CuRbO in I4/mmm, no. 139, Ra-for-Rb substitution, 1 out of 12
functional: HSE06
calculated largest energy gap near the Fermi level: 2.486 eV
calculated occupied-unoccupied gap: 0.000 eV

GeSi5 in P2/c, no. 13, (001) slab, d_slab = 16.4 Å, hydrogen termination
functional: HSE06
remark: doubtful: the cell's symmetry or starting geometry may have kept it from a lower structure
VBM depth below vacuum: 5.14 eV

ordered PbS0.6Se0.4 in C2/m, no. 12
functional: r2SCAN
formation energy from the elements: -0.68 eV atom⁻¹

Sr2Zn4InAl3 in C222, Li substituting for Zn (site 2 of 3), 1 in 12
functional: r2SCAN+D4
density of electronic states g(E) within roughly 0.4 eV on either side of the Fermi level: 0.377 states/eV per atom

Al4CoIr2 in R-3m, no. 166, (0001) slab, 6.6 Å thin film
functional: HSE06
E_vac − EF: 4.36 eV

SnPbSSe in R3m, no. 160, (11-20) slab, 8.4 Å thin film
functional: MS1
remark: doubtful: it includes the strain energy of another functional's geometry
surface energy σ: 0.19 J/m2

VTi2Se6 in C2/m, no. 12
functional: r2SCAN+D3(BJ)
magnetic moment per atom: 0.15 μ_B/atom

SbNO in Cc, no. 9
functional: MACE-MPA-0 (machine-learned potential)
cell volume per atom: 23.0 Å^3/atom

InCuTiMg in P4mm, no. 99
functional: HSE06
remark: doubtful: it includes the strain energy of another functional's geometry
formation energy from the elements: -0.09 eV atom⁻¹

Ag2In4AsPTe4 in C222
functional: PET-OMAD-S (machine-learned potential)
polycrystalline transverse sound velocity: 1.782 km/s
θD from elastic constants: 189.5 K

AuSr8As5 in I-4, no. 82, neutral As self-interstitial, vs. pure elements, 28 atoms/cell
functional: MACE-MPA-0+D3(BJ) (machine-learned potential)
E_form: -0.07 eV

scandium monoselenide (ScSe) in P6_3/mmc, no. 194, neutral Se vacancy (site 2 of 2), scandium-rich, 32 atoms/cell
functional: SG4
E_form: 0.84 eV

Ag5Au7 in C2/m, no. 12, (010) slab, 8.6 Å thin film
functional: PET-OMAD-S (machine-learned potential)
surface energy σ: 1.25 J/m2

ordered Hg0.4Zn0.6S0.6Se0.4 in R3m, no. 160, I-for-Se substitution (site 1 of 2), 1 out of 8
functional: HSE06
remark: doubtful: it includes the strain energy of another functional's geometry
substitutional energy: 1.37 eV

Hf2TaNi in P4/mmm, (110) surface, 13.2 Å film
functional: PBEsol
calculated VBM–CBM gap: 0.00 eV

WC-type tantalum nitride, Ba-for-Ta substitution, 1 out of 18
functional: AM05
density of electronic states g(E) within roughly 0.4 eV on either side of the Fermi level: 0.199 states/eV per atom